At the G0W0@ωB97X-D3(BJ)//ωB97X-D3(BJ) level, gaseous Sn(OtBu) (name: (tert-butoxo)tin) (remark: not checked against measurements) shows a binding energy of occupied level 7 (counted from the highest, with levels of like energy grouped) of 12.4 eV, a binding energy of occupied level 8 (counted from the highest, with levels of like energy grouped) of 13.1 eV, a binding energy of occupied level 9 (counted from the highest, with levels of like energy grouped) of 13.6 eV, a binding energy of occupied level 10 (counted from the highest, with levels of like energy grouped) of 14.1 eV, a binding energy of occupied level 11 (counted from the highest, with levels of like energy grouped) of 14.3 eV and a binding energy of occupied level 12 (counted from the highest, with levels of like energy grouped) of 15.4 eV.
At the G0W0@ωB97X-D3(BJ)//ωB97X-D3(BJ) level, gaseous Cu(NH2)2 (name: diamidocopper) (remark: not checked against measurements) shows a binding energy of occupied level 7 (counted from the highest, with levels of like energy grouped) of 10.8 eV, a binding energy of occupied level 8 (counted from the highest, with levels of like energy grouped) of 11.1 eV, a binding energy of occupied level 9 (counted from the highest, with levels of like energy grouped) of 11.3 eV, a binding energy of occupied level 10 (counted from the highest, with levels of like energy grouped) of 11.6 eV, a binding energy of occupied level 11 (counted from the highest, with levels of like energy grouped) of 12.5 eV and a binding energy of occupied level 12 (counted from the highest, with levels of like energy grouped) of 12.6 eV.
At the G0W0@ωB97X-D3(BJ)//ωB97X-D3(BJ) level, gaseous W(iPr)Cl5 (name: pentachloro(isopropyl)tungsten) (remark: not checked against measurements) shows a binding energy of occupied level 7 (counted from the highest, with levels of like energy grouped) of 13.0 eV, a binding energy of occupied level 8 (counted from the highest, with levels of like energy grouped) of 13.5 eV, a binding energy of occupied level 9 (counted from the highest, with levels of like energy grouped) of 14.1 eV, a binding energy of occupied level 10 (counted from the highest, with levels of like energy grouped) of 14.5 eV, a binding energy of occupied level 11 (counted from the highest, with levels of like energy grouped) of 14.9 eV and a binding energy of occupied level 12 (counted from the highest, with levels of like energy grouped) of 15.0 eV.
According to G0W0@ωB97X-D3(BJ)//ωB97X-D3(BJ), gaseous WO2(NH2)2 (name: diamidodioxotungsten) (remark: not checked against measurements) has a binding energy of occupied level 7 (counted from the highest, with levels of like energy grouped) of 13.7 eV, a binding energy of occupied level 8 (counted from the highest, with levels of like energy grouped) of 15.1 eV, a binding energy of occupied level 9 (counted from the highest, with levels of like energy grouped) of 17.5 eV, a binding energy of occupied level 10 (counted from the highest, with levels of like energy grouped) of 27.0 eV, a binding energy of occupied level 11 (counted from the highest, with levels of like energy grouped) of 27.5 eV and a binding energy of occupied level 12 (counted from the highest, with levels of like energy grouped) of 28.1 eV.
At the G0W0@ωB97X-D3(BJ)//ωB97X-D3(BJ) level, gaseous RuCpCl(CO) (name: carbonylchloro(cyclopentadienyl)ruthenium) (remark: not checked against measurements) shows a binding energy of occupied level 7 (counted from the highest, with levels of like energy grouped) of 11.1 eV, a binding energy of occupied level 8 (counted from the highest, with levels of like energy grouped) of 11.8 eV, a binding energy of occupied level 9 (counted from the highest, with levels of like energy grouped) of 14.0 eV, a binding energy of occupied level 10 (counted from the highest, with levels of like energy grouped) of 14.2 eV, a binding energy of occupied level 11 (counted from the highest, with levels of like energy grouped) of 14.9 eV and a binding energy of occupied level 12 (counted from the highest, with levels of like energy grouped) of 15.7 eV.
According to G0W0@ωB97X-D3(BJ)//ωB97X-D3(BJ), gaseous Ta(NtBu)(OH)2 (name: (tert-butylimido)dihydroxotantalum) (remark: not checked against measurements) has a binding energy of occupied level 7 (counted from the highest, with levels of like energy grouped) of 12.1 eV, a binding energy of occupied level 8 (counted from the highest, with levels of like energy grouped) of 12.1 eV, a binding energy of occupied level 9 (counted from the highest, with levels of like energy grouped) of 12.4 eV, a binding energy of occupied level 10 (counted from the highest, with levels of like energy grouped) of 12.9 eV, a binding energy of occupied level 11 (counted from the highest, with levels of like energy grouped) of 13.1 eV and a binding energy of occupied level 12 (counted from the highest, with levels of like energy grouped) of 13.7 eV.
At the G0W0@ωB97X-D3(BJ)//ωB97X-D3(BJ) level, gaseous Ge(OH)2 (name: dihydroxogermanium) shows a binding energy of occupied level 7 (counted from the highest, with levels of like energy grouped) of 18.5 eV.
According to G0W0@ωB97X-D3(BJ)//ωB97X-D3(BJ), gaseous Nb(NMe2)4 (name: tetrakis(dimethylamido)niobium) (remark: not checked against measurements) has a binding energy of occupied level 7 (counted from the highest, with levels of like energy grouped) of 12.7 eV, a binding energy of occupied level 8 (counted from the highest, with levels of like energy grouped) of 13.5 eV, a binding energy of occupied level 9 (counted from the highest, with levels of like energy grouped) of 14.6 eV, a binding energy of occupied level 10 (counted from the highest, with levels of like energy grouped) of 14.9 eV, a binding energy of occupied level 11 (counted from the highest, with levels of like energy grouped) of 15.0 eV and a binding energy of occupied level 12 (counted from the highest, with levels of like energy grouped) of 15.2 eV.
At the G0W0@ωB97X-D3(BJ)//ωB97X-D3(BJ) level, gaseous Fe(CO)3(thf) (name: tricarbonyl(tetrahydrofuran)iron) (remark: not checked against measurements) shows a binding energy of occupied level 7 (counted from the highest, with levels of like energy grouped) of 13.0 eV, a binding energy of occupied level 8 (counted from the highest, with levels of like energy grouped) of 13.3 eV, a binding energy of occupied level 9 (counted from the highest, with levels of like energy grouped) of 13.5 eV, a binding energy of occupied level 10 (counted from the highest, with levels of like energy grouped) of 13.6 eV, a binding energy of occupied level 11 (counted from the highest, with levels of like energy grouped) of 13.8 eV and a binding energy of occupied level 12 (counted from the highest, with levels of like energy grouped) of 13.8 eV.
At the G0W0@ωB97X-D3(BJ)//ωB97X-D3(BJ) level, gaseous Ru(CO)4(OH2) (name: aquatetracarbonylruthenium) (remark: not checked against measurements) shows a binding energy of occupied level 7 (counted from the highest, with levels of like energy grouped) of 17.1 eV, a binding energy of occupied level 8 (counted from the highest, with levels of like energy grouped) of 18.5 eV, a binding energy of occupied level 9 (counted from the highest, with levels of like energy grouped) of 18.9 eV, a binding energy of occupied level 10 (counted from the highest, with levels of like energy grouped) of 20.8 eV and a binding energy of occupied level 11 (counted from the highest, with levels of like energy grouped) of 34.4 eV.
At the G0W0@ωB97X-D3(BJ)//ωB97X-D3(BJ) level, gaseous SiFCl (name: chlorofluorosilylene) (remark: not checked against measurements) shows a binding energy of occupied level 7 (counted from the highest, with levels of like energy grouped) of 25.6 eV and a binding energy of occupied level 8 (counted from the highest, with levels of like energy grouped) of 37.5 eV.
At the G0W0@ωB97X-D3(BJ)//ωB97X-D3(BJ) level, gaseous Ge(NH2)3 (name: triamidogermanium) (remark: not checked against measurements) shows a binding energy of occupied level 7 (counted from the highest, with levels of like energy grouped) of 16.2 eV, a binding energy of occupied level 8 (counted from the highest, with levels of like energy grouped) of 16.4 eV, a binding energy of occupied level 9 (counted from the highest, with levels of like energy grouped) of 17.3 eV, a binding energy of occupied level 10 (counted from the highest, with levels of like energy grouped) of 26.0 eV and a binding energy of occupied level 11 (counted from the highest, with levels of like energy grouped) of 26.8 eV.
According to G0W0@ωB97X-D3(BJ)//ωB97X-D3(BJ), gaseous MoMe2 (name: dimethylmolybdenum) (remark: not checked against measurements) has a binding energy of occupied level 7 (counted from the highest, with levels of like energy grouped) of 10.2 eV, a binding energy of occupied level 8 (counted from the highest, with levels of like energy grouped) of 13.5 eV, a binding energy of occupied level 9 (counted from the highest, with levels of like energy grouped) of 13.8 eV and a binding energy of occupied level 10 (counted from the highest, with levels of like energy grouped) of 21.3 eV.
At the G0W0@ωB97X-D3(BJ)//ωB97X-D3(BJ) level, gaseous WO2(OMe) (name: methoxodioxotungsten) (remark: not checked against measurements) shows a binding energy of occupied level 7 (counted from the highest, with levels of like energy grouped) of 13.3 eV, a binding energy of occupied level 8 (counted from the highest, with levels of like energy grouped) of 13.9 eV, a binding energy of occupied level 9 (counted from the highest, with levels of like energy grouped) of 14.1 eV, a binding energy of occupied level 10 (counted from the highest, with levels of like energy grouped) of 16.7 eV, a binding energy of occupied level 11 (counted from the highest, with levels of like energy grouped) of 17.3 eV and a binding energy of occupied level 12 (counted from the highest, with levels of like energy grouped) of 23.4 eV.
According to G0W0@ωB97X-D3(BJ)//ωB97X-D3(BJ), gaseous MoCp(NO) (name: (cyclopentadienyl)(nitrosyl)molybdenum) (remark: not checked against measurements; a ground state's spin is unsure; spin-contaminated) has a binding energy of occupied level 7 (counted from the highest, with levels of like energy grouped) of 10.1 eV, a binding energy of occupied level 8 (counted from the highest, with levels of like energy grouped) of 13.6 eV, a binding energy of occupied level 9 (counted from the highest, with levels of like energy grouped) of 13.9 eV, a binding energy of occupied level 10 (counted from the highest, with levels of like energy grouped) of 14.0 eV, a binding energy of occupied level 11 (counted from the highest, with levels of like energy grouped) of 14.2 eV and a binding energy of occupied level 12 (counted from the highest, with levels of like energy grouped) of 14.3 eV.
According to G0W0@ωB97X-D3(BJ)//ωB97X-D3(BJ), gaseous Zr(OiPr)2 (name: diisopropoxozirconium) (remark: not checked against measurements; a ground state's spin is unsure; spin-contaminated) has a binding energy of occupied level 7 (counted from the highest, with levels of like energy grouped) of 13.8 eV, a binding energy of occupied level 8 (counted from the highest, with levels of like energy grouped) of 14.0 eV, a binding energy of occupied level 9 (counted from the highest, with levels of like energy grouped) of 14.9 eV, a binding energy of occupied level 10 (counted from the highest, with levels of like energy grouped) of 15.4 eV, a binding energy of occupied level 11 (counted from the highest, with levels of like energy grouped) of 15.6 eV and a binding energy of occupied level 12 (counted from the highest, with levels of like energy grouped) of 16.3 eV.
At the G0W0@ωB97X-D3(BJ)//ωB97X-D3(BJ) level, gaseous RhF6 (name: rhodium hexafluoride) (remark: not checked against measurements) shows a binding energy of occupied level 7 (counted from the highest, with levels of like energy grouped) of 18.1 eV, a binding energy of occupied level 8 (counted from the highest, with levels of like energy grouped) of 18.7 eV, a binding energy of occupied level 9 (counted from the highest, with levels of like energy grouped) of 20.0 eV, a binding energy of occupied level 10 (counted from the highest, with levels of like energy grouped) of 20.6 eV, a binding energy of occupied level 11 (counted from the highest, with levels of like energy grouped) of 20.6 eV and a binding energy of occupied level 12 (counted from the highest, with levels of like energy grouped) of 37.0 eV.
At the G0W0@ωB97X-D3(BJ)//ωB97X-D3(BJ) level, gaseous GeMe3(SiH3) (name: trimethyl(silyl)germane) shows a binding energy of occupied level 7 (counted from the highest, with levels of like energy grouped) of 18.0 eV.
At the G0W0@ωB97X-D3(BJ)//ωB97X-D3(BJ) level, gaseous BH2(NMe2) (name: (dimethylamino)borane) shows a binding energy of occupied level 7 (counted from the highest, with levels of like energy grouped) of 16.0 eV, a binding energy of occupied level 8 (counted from the highest, with levels of like energy grouped) of 16.1 eV and a binding energy of occupied level 9 (counted from the highest, with levels of like energy grouped) of 17.7 eV.
According to G0W0@ωB97X-D3(BJ)//ωB97X-D3(BJ), gaseous TiCl2(OMe)2 (name: dichlorodimethoxotitanium) (remark: not checked against measurements) has a binding energy of occupied level 7 (counted from the highest, with levels of like energy grouped) of 12.8 eV, a binding energy of occupied level 8 (counted from the highest, with levels of like energy grouped) of 15.9 eV, a binding energy of occupied level 9 (counted from the highest, with levels of like energy grouped) of 16.2 eV, a binding energy of occupied level 10 (counted from the highest, with levels of like energy grouped) of 16.3 eV, a binding energy of occupied level 11 (counted from the highest, with levels of like energy grouped) of 22.7 eV and a binding energy of occupied level 12 (counted from the highest, with levels of like energy grouped) of 23.9 eV.
At the G0W0@ωB97X-D3(BJ)//ωB97X-D3(BJ) level, gaseous PO(OH) (name: hydroxooxophosphorus) (remark: not checked against measurements) shows a binding energy of occupied level 7 (counted from the highest, with levels of like energy grouped) of 20.9 eV, a binding energy of occupied level 8 (counted from the highest, with levels of like energy grouped) of 30.9 eV and a binding energy of occupied level 9 (counted from the highest, with levels of like energy grouped) of 33.5 eV.
At the G0W0@ωB97X-D3(BJ)//ωB97X-D3(BJ) level, gaseous VO(OiPr)3 (name: triisopropoxooxovanadium) (remark: not checked against measurements) shows a binding energy of occupied level 7 (counted from the highest, with levels of like energy grouped) of 12.9 eV, a binding energy of occupied level 8 (counted from the highest, with levels of like energy grouped) of 12.9 eV, a binding energy of occupied level 9 (counted from the highest, with levels of like energy grouped) of 13.3 eV, a binding energy of occupied level 10 (counted from the highest, with levels of like energy grouped) of 13.6 eV, a binding energy of occupied level 11 (counted from the highest, with levels of like energy grouped) of 13.7 eV and a binding energy of occupied level 12 (counted from the highest, with levels of like energy grouped) of 13.8 eV.
At the G0W0@ωB97X-D3(BJ)//ωB97X-D3(BJ) level, gaseous Cu(NEt2) (name: (diethylamido)copper) (remark: not checked against measurements) shows a binding energy of occupied level 7 (counted from the highest, with levels of like energy grouped) of 11.8 eV, a binding energy of occupied level 8 (counted from the highest, with levels of like energy grouped) of 12.7 eV, a binding energy of occupied level 9 (counted from the highest, with levels of like energy grouped) of 13.6 eV, a binding energy of occupied level 10 (counted from the highest, with levels of like energy grouped) of 14.0 eV, a binding energy of occupied level 11 (counted from the highest, with levels of like energy grouped) of 14.8 eV and a binding energy of occupied level 12 (counted from the highest, with levels of like energy grouped) of 15.3 eV.
At the G0W0@ωB97X-D3(BJ)//ωB97X-D3(BJ) level, gaseous TiI2 (name: titanium diiodide) (remark: not checked against measurements) shows a binding energy of occupied level 7 (counted from the highest, with levels of like energy grouped) of 11.8 eV and a binding energy of occupied level 8 (counted from the highest, with levels of like energy grouped) of 20.7 eV.